C5Ta2Zr4 (#12) by r²SCAN -> total magnetic moment per atom 0.00 μB per atom
Br7GaGe2 (#12) by r2SCAN+D4 -> total magnetic moment per atom 0.00 μB per atom
LuMnMo2ReO12 (R3) by r2SCAN+U -> total magnetic moment per atom 0.00 μB per atom
GeHf2Ir (#31) by r²SCAN -> total magnetic moment per atom 0.00 μB per atom
AgAsO3 (P-1) by PBEsol -> total magnetic moment per atom 0.00 μB per atom
monoclinic Br6K2Te by HSEsol -> total magnetic moment per atom 0.00 μB per atom
BiRbSr (#62) by r²SCAN -> total magnetic moment per atom 0.00 μB per atom
LiO6OsW (#150) by r²SCAN -> total magnetic moment per atom 0.00 μB per atom
Cl6Cs2FeMn (#38) by r2SCAN+rVV10 -> total magnetic moment per atom 0.00 μB per atom
GaIPo (#160) by r2SCAN+rVV10 -> total magnetic moment per atom 0.00 μB per atom
As4Rh3Ru3Sr (#187) by PBE -> total magnetic moment per atom 0.00 μB per atom
KLi2NbO4 (#9) by r2SCANh -> total magnetic moment per atom 0.00 μB per atom
GdLaN2 (#166) by r²SCAN -> total magnetic moment per atom 1.75 μB per atom
Cl7MoTc (#12) by r2SCAN+U+rVV10 -> total magnetic moment per atom 0.00 μB per atom
F5HgNi (#12) by r2SCAN+U -> total magnetic moment per atom 0.00 μB per atom
Br3CsSr (#127) by r2SCAN+rVV10 -> total magnetic moment per atom 0.00 μB per atom
B4TaV2 (#71) by r²SCAN -> total magnetic moment per atom 0.00 μB per atom
Na4O5U (#87) by r²SCAN -> total magnetic moment per atom 0.00 μB per atom
GeO4Rh (#109) by r²SCAN -> total magnetic moment per atom 0.17 μB per atom
Mn2NiO6Ta (#1) by r²SCAN (remark: the magnetic order is undecided) -> total magnetic moment per atom 0.00 μB per atom
C3H4O2Se (#2) by r2SCAN+rVV10 -> total magnetic moment per atom 0.00 μB per atom
perovskite FKO2Ti by r²SCAN -> total magnetic moment per atom 0.00 μB per atom
AuC4Cs3 (#166) by HSE06 -> total magnetic moment per atom 0.00 μB per atom
B2Be2O5 (#41) by r²SCAN -> total magnetic moment per atom 0.00 μB per atom